DFT results

Within DFT-r2SCAN, Gd6Tl2BN [Fm-3m] is found to have a volume of 25 Å³ per atom.

Within DFT-r2SCAN, Ti4VSiSb2 [I4/mcm] is found to have a volume of 17 Å³ per atom.

Within r2SCAN+rVV10, Na3P7 [R3c] is found to have a volume of 23 Å³ per atom.

MnTiF7 [Imma] was studied in r2SCAN+U, where its volume equals 14 Å³ per atom.

TiNb3Re4C2 [P4mm] (no spin) was studied in DFT-r2SCAN, where its volume equals 14 Å³ per atom.

La2LuCl9 [P63] was studied in DFT-HSE06, where its volume equals 32 Å³ per atom.

Ti3WB6 [Amm2] was studied in DFT-r2SCAN, where its volume equals 9 Å³ per atom.

(N2O)(Br2) [P21] was studied in r2SCAN+rVV10, where its volume equals 23 Å³ per atom.